Relaxed structures from a DFT study of Al on Si's site next to interstitial Ni in Si (Fd-3m)

They can include metastable forms and reference structures, such as a clean host or a free molecule. Learned potentials proposed many of the starting structures, and made any amorphous part.

A periodic cell (AlNiSi215, charge -1), relaxed in HSE06:
217
Lattice="16.3327 0 0 0 0 16.3327 0 -16.3327 0" pbc="T T T"
Si 6.125 -15.658 0.678
Si 11.564 -15.652 0.686
Si 0.675 -15.647 0.692
Si 3.397 -12.925 0.693
Si 8.851 -12.93 0.686
Si 14.291 -12.928 0.68
Si 0.679 -10.208 0.68
Si 6.123 -10.205 0.684
Si 11.568 -10.207 0.679
Si 3.403 -7.481 0.686
Si 8.846 -7.486 0.68
Si 14.29 -7.485 0.679
Si 0.68 -4.768 0.686
Si 6.125 -4.765 0.678
Si 11.569 -4.763 0.68
Si 3.409 -2.042 0.678
Si 8.848 -2.042 0.678
Si 14.288 -2.04 0.684
Si 4.764 -14.294 2.04
Si 10.207 -14.291 2.041
Si 15.646 -14.289 2.049
Si 2.039 -11.563 2.049
Si 7.484 -11.569 2.042
Si 12.929 -11.567 2.04
Si 4.763 -8.845 2.045
Si 10.207 -8.847 2.042
Si 15.651 -8.846 2.04
Si 2.041 -6.124 2.041
Si 7.485 -6.125 2.041
Si 12.93 -6.124 2.042
Si 4.765 -3.405 2.041
Si 10.208 -3.402 2.042
Si 15.652 -3.4 2.042
Si 2.044 -0.681 2.04
Si 7.488 -0.682 2.041
Si 12.928 -0.68 2.046
Si 3.403 -15.653 3.404
Si 8.854 -15.654 3.397
Si 14.288 -15.652 3.407
Si 0.678 -12.928 3.407
Si 6.124 -12.932 3.403
Si 11.563 -12.928 3.396
Si 3.402 -10.205 3.407
Si 8.845 -10.208 3.403
Si 14.289 -10.206 3.401
Si 0.679 -7.48 3.396
Si 6.125 -7.485 3.405
Si 11.569 -7.486 3.402
Si 3.405 -4.771 3.397
Si 8.847 -4.764 3.402
Si 14.291 -4.762 3.403
Si 0.682 -2.041 3.403
Si 6.128 -2.044 3.4
Si 11.568 -2.042 3.405
Si 2.042 -14.291 4.766
Si 7.498 -14.293 4.751
Si 12.916 -14.289 4.753
Si 4.759 -11.575 4.768
Si 10.207 -11.568 4.763
Si 15.648 -11.565 4.764
Si 2.04 -8.833 4.753
Si 7.483 -8.849 4.765
Si 12.929 -8.846 4.764
Si 4.764 -6.125 4.766
Si 10.208 -6.125 4.764
Si 15.651 -6.124 4.763
Si 2.043 -3.415 4.752
Si 7.487 -3.404 4.764
Si 12.932 -3.4 4.766
Si 4.768 -0.685 4.759
Si 10.208 -0.681 4.766
Si 15.658 -0.676 4.768
Si 6.143 -15.652 6.105
Si 11.572 -15.653 6.125
Si 0.684 -15.649 6.134
Si 3.399 -12.934 6.134
Si 8.848 -12.931 6.123
Si 14.271 -12.932 6.106
Si 0.682 -10.188 6.107
Si 6.123 -10.212 6.126
Si 11.567 -10.207 6.124
Si 3.404 -7.489 6.125
Si 8.846 -7.487 6.124
Si 14.29 -7.484 6.124
Si 0.682 -4.765 6.123
Si 6.126 -4.763 6.126
Si 11.57 -4.763 6.124
Si 3.402 -2.059 6.105
Si 8.846 -2.042 6.126
Si 14.295 -2.04 6.127
Si 4.78 -14.314 7.465
Si 10.212 -14.292 7.484
Si 15.632 -14.273 7.466
Si 7.484 -11.575 7.488
Si 12.928 -11.567 7.485
Si 2.024 -11.549 7.466
Si 4.759 -8.855 7.49
Si 10.206 -8.847 7.486
Si 15.65 -8.844 7.485
Si 2.042 -6.129 7.484
Si 7.486 -6.126 7.485
Si 12.93 -6.122 7.486
Si 4.766 -3.401 7.486
Si 10.21 -3.403 7.485
Si 15.658 -3.401 7.488
Si 2.064 -0.697 7.465
Si 7.484 -0.683 7.486
Si 12.938 -0.676 7.49
Si 3.439 -15.688 8.802
Si 8.854 -15.655 8.841
Si 14.307 -15.652 8.85
Si 0.602 -12.852 8.792
Si 6.123 -12.945 8.841
Si 11.571 -12.932 8.848
Si 3.403 -10.224 8.85
Si 8.846 -10.21 8.847
Si 14.268 -10.184 8.85
Si 0.682 -7.488 8.848
Si 6.126 -7.491 8.844
Si 11.56 -7.477 8.845
Si 3.406 -4.77 8.841
Si 8.85 -4.767 8.845
Si 14.293 -4.763 8.847
Si 0.695 -2.04 8.841
Si 11.574 -2.043 8.844
Si 6.131 -2.048 8.858
Al 2.002 -14.251 10.115
Si 7.495 -14.296 10.201
Si 12.937 -14.292 10.208
Si 4.772 -11.586 10.214
Si 10.208 -11.57 10.209
Si 15.62 -11.537 10.204
Si 2.043 -8.854 10.207
Si 7.491 -8.844 10.209
Si 12.914 -8.83 10.208
Si 4.766 -6.13 10.206
Si 10.205 -6.122 10.208
Si 15.653 -6.125 10.209
Si 2.046 -3.412 10.201
Si 7.494 -3.411 10.206
Si 12.927 -3.407 10.209
Si 4.767 -0.684 10.208
Si 10.213 -0.682 10.206
Si 15.669 -0.688 10.213
Si 0.638 -15.68 11.612
Si 6.143 -15.653 11.568
Si 11.573 -15.652 11.568
Si 3.431 -12.888 11.612
Si 8.845 -12.931 11.57
Si 14.292 -12.928 11.572
Si 0.678 -10.209 11.572
Si 6.128 -10.209 11.557
Si 11.567 -10.206 11.57
Si 3.403 -7.489 11.568
Si 8.851 -7.486 11.568
Si 14.289 -7.484 11.57
Si 0.681 -4.762 11.57
Si 6.131 -4.772 11.566
Si 11.569 -4.768 11.568
Si 3.404 -2.06 11.568
Si 8.855 -2.048 11.566
Si 14.292 -2.044 11.558
Ni 2.872 -15.121 12.164
Si 10.209 -14.291 12.929
Si 15.634 -14.302 12.942
Si 2.052 -11.551 12.943
Si 7.483 -11.566 12.931
Si 12.929 -11.569 12.929
Si 4.764 -8.852 12.927
Si 10.208 -8.846 12.931
Si 15.652 -8.846 12.929
Si 2.042 -6.126 12.929
Si 7.489 -6.13 12.93
Si 12.929 -6.125 12.931
Si 4.769 -3.414 12.924
Si 10.213 -3.406 12.93
Si 15.649 -3.4 12.931
Si 7.497 -0.686 12.924
Si 12.935 -0.681 12.928
Si 4.834 -14.269 12.957
Si 2.019 -0.751 12.957
Si 3.402 -15.651 14.334
Si 8.848 -15.652 14.291
Si 14.273 -15.642 14.304
Si 0.689 -12.938 14.283
Si 6.139 -12.913 14.325
Si 11.567 -12.928 14.293
Si 3.393 -10.19 14.304
Si 8.846 -10.206 14.29
Si 14.294 -10.211 14.291
Si 0.678 -7.483 14.293
Si 6.123 -7.489 14.288
Si 11.57 -7.487 14.291
Si 3.402 -4.765 14.291
Si 8.85 -4.766 14.29
Si 14.289 -4.763 14.29
Si 0.664 -2.056 14.325
Si 6.133 -2.049 14.28
Si 11.572 -2.04 14.288
Si 15.66 -11.577 15.647
Si 7.489 -3.405 15.65
Si 4.774 -0.691 15.64
Si 2.038 -14.288 15.672
Si 7.494 -14.291 15.664
Si 12.918 -14.289 15.664
Si 4.752 -11.559 15.662
Si 10.205 -11.567 15.652
Si 2.04 -8.835 15.664
Si 7.484 -8.847 15.652
Si 12.932 -8.849 15.651
Si 4.763 -6.127 15.651
Si 10.21 -6.126 15.652
Si 15.651 -6.122 15.652
Si 2.041 -3.411 15.664
Si 12.93 -3.401 15.652
Si 10.21 -0.68 15.651
Si 15.642 -0.669 15.662

A periodic cell (AlNiSi215, charge -1), relaxed in HSE06:
217
Lattice="16.3327 0 0 0 0 16.3327 0 -16.3327 0" pbc="T T T"
Al 6.217 -15.611 0.639
Si 11.566 -15.651 0.679
Si 0.66 -15.648 0.675
Si 3.389 -12.911 0.689
Si 8.866 -12.909 0.661
Si 14.282 -12.923 0.676
Si 0.668 -10.195 0.677
Si 6.124 -10.214 0.68
Si 11.579 -10.193 0.677
Si 3.403 -7.486 0.679
Si 8.848 -7.489 0.679
Si 14.291 -7.484 0.679
Si 0.668 -4.771 0.678
Si 6.131 -4.772 0.683
Si 11.58 -4.775 0.681
Si 3.375 -2.11 0.656
Si 8.867 -2.057 0.701
Si 14.291 -2.041 0.681
Ni 4.169 -0.149 1.509
Si 10.198 -14.294 2.037
Si 15.639 -14.285 2.035
Si 7.482 -11.584 2.04
Si 12.925 -11.565 2.04
Si 2.027 -11.55 2.03
Si 4.764 -8.849 2.04
Si 10.207 -8.849 2.041
Si 15.646 -8.841 2.04
Si 2.04 -6.125 2.039
Si 7.49 -6.131 2.043
Si 12.934 -6.131 2.042
Si 4.764 -3.42 2.041
Si 10.227 -3.419 2.039
Si 15.654 -3.402 2.046
Si 1.998 -0.679 2.039
Si 12.928 -0.68 2.041
Si 4.72 -14.248 2.068
Si 7.53 -0.715 2.076
Si 8.867 -15.674 3.417
Si 14.291 -15.654 3.401
Si 0.67 -12.919 3.389
Si 6.118 -12.946 3.409
Si 11.564 -12.935 3.396
Si 3.404 -10.212 3.401
Si 8.842 -10.215 3.396
Si 14.286 -10.205 3.4
Si 0.681 -7.487 3.401
Si 6.126 -7.49 3.403
Si 11.565 -7.485 3.402
Si 3.408 -4.774 3.406
Si 8.846 -4.761 3.403
Si 14.291 -4.765 3.402
Si 0.692 -2.051 3.411
Si 6.124 -2.044 3.405
Si 11.572 -2.045 3.405
Si 3.375 -15.629 3.471
Si 2.007 -14.273 4.776
Si 7.491 -14.305 4.76
Si 12.929 -14.292 4.761
Si 4.774 -11.568 4.765
Si 10.205 -11.572 4.76
Si 15.648 -11.565 4.76
Si 7.488 -8.851 4.763
Si 2.044 -8.849 4.761
Si 12.927 -8.845 4.762
Si 4.766 -6.132 4.768
Si 10.206 -6.123 4.763
Si 15.654 -6.125 4.762
Si 2.052 -3.409 4.77
Si 7.474 -3.408 4.768
Si 12.932 -3.405 4.765
Si 4.764 -0.681 4.78
Si 10.227 -0.679 4.78
Si 15.654 -0.686 4.762
Si 0.668 -15.651 6.131
Si 6.131 -15.656 6.133
Si 11.58 -15.653 6.135
Si 3.401 -12.926 6.121
Si 8.844 -12.935 6.121
Si 14.29 -12.929 6.121
Si 0.68 -10.207 6.121
Si 6.123 -10.204 6.128
Si 11.566 -10.209 6.121
Si 3.402 -7.49 6.126
Si 8.847 -7.486 6.123
Si 14.29 -7.485 6.123
Si 0.682 -4.765 6.126
Si 6.126 -4.771 6.131
Si 11.568 -4.764 6.124
Si 3.408 -2.046 6.134
Si 8.846 -2.043 6.122
Si 14.291 -2.042 6.125
Si 4.762 -14.291 7.482
Si 10.209 -14.291 7.486
Si 15.646 -14.29 7.488
Si 2.042 -11.566 7.484
Si 7.485 -11.57 7.483
Si 12.929 -11.568 7.482
Si 4.764 -8.846 7.488
Si 10.208 -8.847 7.483
Si 15.652 -8.846 7.483
Si 2.042 -6.127 7.487
Si 7.487 -6.127 7.487
Si 12.93 -6.124 7.484
Si 4.766 -3.408 7.493
Si 10.206 -3.402 7.484
Si 15.654 -3.402 7.485
Si 2.04 -0.679 7.485
Si 7.49 -0.683 7.491
Si 12.934 -0.682 7.491
Si 3.403 -15.652 8.846
Si 8.848 -15.652 8.849
Si 14.291 -15.651 8.845
Si 0.68 -12.928 8.843
Si 6.123 -12.931 8.845
Si 11.569 -12.928 8.844
Si 3.401 -10.206 8.846
Si 8.846 -10.207 8.843
Si 14.29 -10.207 8.844
Si 0.68 -7.487 8.847
Si 6.124 -7.482 8.842
Si 11.568 -7.485 8.845
Si 3.402 -4.766 8.85
Si 8.847 -4.763 8.847
Si 14.29 -4.762 8.845
Si 0.681 -2.04 8.847
Si 11.565 -2.041 8.846
Si 6.126 -2.043 8.85
Si 2.039 -14.288 10.204
Si 7.484 -14.292 10.209
Si 12.936 -14.289 10.2
Si 4.762 -11.566 10.204
Si 10.207 -11.567 10.204
Si 15.653 -11.567 10.205
Si 2.041 -8.848 10.208
Si 7.487 -8.837 10.197
Si 12.93 -8.846 10.206
Si 4.764 -6.128 10.206
Si 10.208 -6.123 10.207
Si 15.652 -6.123 10.207
Si 2.044 -3.4 10.209
Si 7.488 -3.403 10.211
Si 12.927 -3.402 10.206
Si 4.764 -0.68 10.21
Si 10.207 -0.681 10.209
Si 15.646 -0.68 10.201
Si 6.124 -15.653 11.574
Si 0.668 -15.65 11.555
Si 11.579 -15.65 11.553
Si 3.403 -12.929 11.566
Si 8.847 -12.927 11.565
Si 14.292 -12.927 11.567
Si 0.681 -10.209 11.569
Si 6.124 -10.191 11.551
Si 11.568 -10.206 11.567
Si 3.401 -7.485 11.567
Si 8.846 -7.483 11.567
Si 14.29 -7.484 11.567
Si 0.68 -4.761 11.567
Si 6.123 -4.768 11.564
Si 11.567 -4.76 11.569
Si 3.404 -2.041 11.572
Si 8.842 -2.036 11.575
Si 14.286 -2.04 11.565
Si 4.76 -14.288 12.929
Si 10.225 -14.292 12.909
Si 15.651 -14.289 12.928
Si 2.041 -11.571 12.931
Si 12.931 -11.566 12.927
Si 7.482 -11.545 12.905
Si 4.762 -8.844 12.926
Si 10.207 -8.844 12.928
Si 15.653 -8.845 12.927
Si 2.042 -6.124 12.927
Si 7.485 -6.123 12.931
Si 12.929 -6.122 12.928
Si 4.774 -3.405 12.929
Si 10.205 -3.4 12.933
Si 15.648 -3.4 12.925
Si 2.027 -0.67 12.91
Si 7.482 -0.68 12.945
Si 12.924 -0.68 12.926
Si 3.389 -15.662 14.271
Si 8.866 -15.634 14.269
Si 14.282 -15.649 14.283
Si 0.685 -12.937 14.297
Si 6.128 -12.898 14.258
Si 11.568 -12.925 14.285
Si 3.403 -10.206 14.289
Si 8.847 -10.205 14.287
Si 14.292 -10.206 14.288
Si 0.68 -7.483 14.288
Si 6.123 -7.485 14.291
Si 11.569 -7.484 14.289
Si 3.401 -4.761 14.286
Si 8.844 -4.761 14.295
Si 14.29 -4.761 14.289
Si 0.67 -2.029 14.279
Si 6.118 -2.049 14.306
Si 11.564 -2.036 14.295
Si 12.924 -14.288 15.648
Si 7.54 -14.212 15.572
Si 4.76 -11.569 15.648
Si 15.651 -11.568 15.649
Si 2.039 -8.844 15.648
Si 12.936 -8.84 15.649
Si 15.646 -6.128 15.65
Si 2.007 -3.416 15.633
Si 4.72 -0.707 15.608
Si 15.639 -0.674 15.645
Si 2.05 -14.299 15.659
Si 10.225 -11.548 15.652
Si 7.484 -8.849 15.652
Si 4.762 -6.122 15.651
Si 10.209 -6.126 15.652
Si 7.491 -3.4 15.665
Si 12.929 -3.401 15.652
Si 10.198 -0.676 15.654
